Simulation summary

formula	symmetry	theory	remark	formation energy from the elements [eV per atom]
Sc2NS	R3m	PET-OMat-S (machine-learned potential)	-	-1.86
BaSrH3Br	C2/m	WC	-	-1.05
intermetallic CuNi2Co3	P4/mmm	vdW-DF-cx	doubtful: it includes the strain energy of another functional's geometry	0.07
InAuO2 (indium gold oxide)	P63/mmc	MACE-MPA-0 (machine-learned potential)	-	-1.11
Sc4BSe3	Cmmm	HSE06	-	-1.55
Li2Mg2InGaO6	C2	SevenNet-l3i5 (machine-learned potential)	-	-2.11
CdZn2STe2	C222	PBEsol	-	-0.34
Al6PAs4Sb	P3m1	PBEsol	-	-0.38
TaNb2TiC4 (tantalum niobium titanium carbide)	P3m1	RPA@r2SCAN	-	-0.20
MgCu2SiTe3Se	Cm	MS0	-	-0.34
Ta2VMoC4	R3m	LDA	doubtful: it includes the strain energy of another functional's geometry	-0.41
Zr3Ge3Ta2C2	Fmmm	PBEsol	-	0.33
ScPt2Cd	I-4m2	BEEF-vdW	-	-0.79
intermetallic CaInLaGa	F-43m	PBEsol+D3	-	-0.53
YGeNO2	Imma	PBEsol	-	-1.89
MgCd3Se2S2	Cmm2	WC	-	-0.79
Ca2AlAsO6	Fm-3m	RPA@r2SCAN	-	-2.78
Zn3CdIn2P2N8	P1	WC	doubtful: it includes the strain energy of another functional's geometry	-0.46
GeSnS3Se	Pm	SCAN	doubtful: it includes the strain energy of another functional's geometry	-0.30
intermetallic In2CuAg	Pm	LDA	doubtful: it includes the strain energy of another functional's geometry	0.04
In2AlGaS4 (indium aluminum gallium sulfide)	C2	PBEsol	-	-0.68
Zn2PbO4 (zinc lead oxide)	Cmmm	r2SCAN-L	-	-1.31
intermetallic Mg8Ir2MnCu	P422	MS-B86bl	not the ground state	-0.16
intermetallic BaMg3	P63/mmc	mBEEF	-	0.03
intermetallic Mg2LaCu2	I4/mmm	vdW-DF-cx	doubtful: it includes the strain energy of another functional's geometry	-0.09
KIn3Br4 (potassium indium bromide)	Cmmm	rev-vdW-DF2	-	-1.16
La2Te2S	R-3m	vdW-DF-cx	doubtful: it includes the strain energy of another functional's geometry	-1.63
CrTiSiC3	P3m1	vdW-DF2	-	-0.06
WSCl4	P-1	r2SCAN+D3(BJ)-ATM	-	-1.04
MgAl2Te4	R-3m	rev-vdW-DF2	-	-0.54
BeCuGaSe3	Cm	HSE06	-	-0.71
Al2CS	I-42d	MACE-MPA-0 (machine-learned potential)	-	-0.61